DFT results

| Compound | Symmetry | Method | Reflectance (450 nm) [%] | Reflectance (550 nm) [%] | Reflectance (633 nm) [%] | Reflectance (650 nm) [%] |
|---|---|---|---|---|---|---|
| indium | I4/mmm | r²SCAN | 90 | 88 | 90 | 90 |
| SnIn₆La | Cmmm | r²SCAN | 74 | 77 | 80 | 80 |
| Be₂₂Re | Fd3̄m | r²SCAN | 47 | 54 | 55 | 56 |
| Al₃Zn₂Ag₄ | C2/m | r²SCAN | 72 | 71 | 69 | 69 |
| InLa₂SrN | P4/mmm | r2SCAN+rVV10 | 44 | 48 | 50 | 49 |
| hafnium monoboride | Cmcm | r²SCAN | 34 | 45 | 48 | 47 |
| YBa₅O₆ | C2/m | r²SCAN | 8 | 4 | 2 | 2 |
| YBC | C2/m | r²SCAN | 27 | 31 | 42 | 43 |
| ZnCoCa₂C | P4/mmm | r²SCAN | 51 | 53 | 47 | 46 |
| AlGa₁₂Zn₆ | R3̄ | r²SCAN | 80 | 84 | 84 | 84 |
| AlInCu₂Pt₂Hf₂ | P4̄m2 | r²SCAN | 39 | 41 | 54 | 57 |
| Zn₅AuAg₂ | I4/mmm | r²SCAN | 67 | 70 | 73 | 73 |
| Ca2Ir2GeSi | P4mm | r²SCAN | 39 | 47 | 50 | 51 |
| Y2Rh3CuGe4 | P-4m2 | r²SCAN | 39 | 45 | 56 | 58 |
| Ba3Ag3Ga8 | Immm | r²SCAN | 61 | 57 | 55 | 55 |
| Pd₂HfY | P4/mmm | r²SCAN | 33 | 44 | 56 | 57 |